DFT-r2SCAN gives orthorhombic Mg2AlO2(BO3) (Pbam) a 1D u_rms(Mg) at 298 K of 0.065 angstrom, a 1D u_rms(Al) at 298 K of 0.060 angstrom, a 1D u_rms(B) at 298 K of 0.061 angstrom and a 1D u_rms(O) at 298 K of 0.064 angstrom.

DFT-r2SCAN gives ZnScGaO4 (R3m) a 1D u_rms(Zn) at 298 K of 0.079 angstrom, a 1D u_rms(Sc) at 298 K of 0.074 angstrom, a 1D u_rms(Ga) at 298 K of 0.062 angstrom and a 1D u_rms(O) at 298 K of 0.076 angstrom.

DFT-r2SCAN gives marcasite-type ruthenium diphosphide a 1D u_rms(Ru) at 298 K of 0.047 angstrom and a 1D u_rms(P) at 298 K of 0.057 angstrom.

r2SCAN+U gives FeScTeO6 (P42nm) a 1D u_rms(Fe) at 298 K of 0.064 angstrom, a 1D u_rms(Sc) at 298 K of 0.065 angstrom, a 1D u_rms(Te) at 298 K of 0.050 angstrom and a 1D u_rms(O) at 298 K of 0.074 angstrom.

DFT-r2SCAN predicts that chalcopyrite copper aluminum disulfide has a 1D u_rms(Cu) at 298 K of 0.119 angstrom, a 1D u_rms(Al) at 298 K of 0.088 angstrom and a 1D u_rms(S) at 298 K of 0.087 angstrom.

DFT-r2SCAN predicts that EuHfS3 (Pnma) has a 1D u_rms(Eu) at 298 K of 0.107 angstrom, a 1D u_rms(Hf) at 298 K of 0.080 angstrom and a 1D u_rms(S) at 298 K of 0.094 angstrom.

DFT-r2SCAN predicts that tetragonal intermetallic Ti2Cu (I4/mmm) has a 1D u_rms(Ti) at 298 K of 0.072 angstrom and a 1D u_rms(Cu) at 298 K of 0.100 angstrom.

r2SCAN+U predicts that CoAs2O4 (P42/m) has a 1D u_rms(Co) at 298 K of 0.085 angstrom, a 1D u_rms(As) at 298 K of 0.091 angstrom and a 1D u_rms(O) at 298 K of 0.106 angstrom.